initially bare GaN(10-10), after replacing 2.0 N per nm² by 3 F each, 0.99 nm² cell
functional: r²SCAN+rVV10
E_VBM − E_vac for the upper half of the slab: -8.32 eV
E_LUMO − E_vac for the upper half of the slab: -5.32 eV

hydroxylated m-ZrO2(001) (7.5 bridging OH nm⁻²) after exchange of 3.7 OH nm⁻² for F, 1.07 nm² cell
functional: r²SCAN+rVV10
E_VBM − E_vac for the upper half of the slab: -7.85 eV
E_LUMO − E_vac for the upper half of the slab: -3.42 eV